First-principles data

Crystal & System & Method & Remark & Result \\
\hline
gaseous Ta(NtBu)(NEt2)2 & name: (tert-butylimido)bis(diethylamido)tantalum & ωB97M-V//ωB97X-D3(BJ) & - & Ta 5d AO contribution to the ionized MO (vertical ionization) 63 %; Ta 6s AO contribution to the ionized MO (vertical ionization) 29 %; root-mean-square (RMS) radius of the orbital from which the electron is removed in vertical ionization 1.6 Å \\
gaseous TaCl2(NMe2) & name: dichloro(dimethylamido)tantalum & ωB97M-V//ωB97X-D3(BJ) & a ground state's spin is unsure; spin-contaminated & Ta 5d AO contribution to the ionized MO (vertical ionization) 69 %; Ta 6s AO contribution to the ionized MO (vertical ionization) 26 %; root-mean-square (RMS) radius of the orbital from which the electron is removed in vertical ionization 1.6 Å \\
gaseous Ta(OEt)3 & name: triethoxotantalum & ωB97M-V//ωB97X-D3(BJ) & - & Ta 5d AO contribution to the ionized MO (vertical ionization) 58 %; Ta 6s AO contribution to the ionized MO (vertical ionization) 39 %; root-mean-square (RMS) radius of the orbital from which the electron is removed in vertical ionization 1.7 Å \\
gaseous TaH3 & name: tantalum trihydride & ωB97M-V//ωB97X-D3(BJ) & - & Ta 5d AO contribution to the ionized MO (vertical ionization) 97 %; root-mean-square (RMS) radius of the orbital from which the electron is removed in vertical ionization 1.3 Å \\
gaseous TaMeCl3 & name: trichloro(methyl)tantalum & ωB97M-V//ωB97X-D3(BJ) & - & Ta 5d AO contribution to the ionized MO (vertical ionization) 72 %; Cl 3p AO contribution to the ionized MO (vertical ionization) 17 %; proportion of the orbital losing an electron on vertical ionization that is not described by the free atoms' occupied shells 5 %; root-mean-square (RMS) radius of the orbital from which the electron is removed in vertical ionization 1.6 Å \\
gaseous Ta(SH)4 & name: tetrakis(sulfanyl)tantalum & ωB97M-V//ωB97X-D3(BJ) & - & Ta 5d AO contribution to the ionized MO (vertical ionization) 79 %; H 1s AO contribution to the ionized MO (vertical ionization) 10 %; S 3p AO contribution to the ionized MO (vertical ionization) 5 %; root-mean-square (RMS) radius of the orbital from which the electron is removed in vertical ionization 1.7 Å \\
gaseous Ta(SH)3 & name: tris(sulfanyl)tantalum & ωB97M-V//ωB97X-D3(BJ) & a ground state's spin is unsure & Ta 5d AO contribution to the ionized MO (vertical ionization) 69 %; Ta 6s AO contribution to the ionized MO (vertical ionization) 18 %; S 3p AO contribution to the ionized MO (vertical ionization) 7 %; H 1s AO contribution to the ionized MO (vertical ionization) 4 %; root-mean-square (RMS) radius of the orbital from which the electron is removed in vertical ionization 1.6 Å \\
gaseous TaO(NH2)2 & name: diamidooxotantalum & ωB97M-V//ωB97X-D3(BJ) & - & Ta 5d AO contribution to the ionized MO (vertical ionization) 63 %; Ta 6s AO contribution to the ionized MO (vertical ionization) 33 %; root-mean-square (RMS) radius of the orbital from which the electron is removed in vertical ionization 1.5 Å \\
gaseous TaClBr & name: bromochlorotantalum & ωB97M-V//ωB97X-D3(BJ) & a ground state's spin is unsure & Ta 5d AO contribution to the ionized MO (vertical ionization) 97 %; root-mean-square (RMS) radius of the orbital from which the electron is removed in vertical ionization 1.3 Å \\
gaseous TaF2(OH) & name: difluoro(hydroxo)tantalum & ωB97M-V//ωB97X-D3(BJ) & - & Ta 5d AO contribution to the ionized MO (vertical ionization) 57 %; Ta 6s AO contribution to the ionized MO (vertical ionization) 41 %; root-mean-square (RMS) radius of the orbital from which the electron is removed in vertical ionization 1.6 Å \\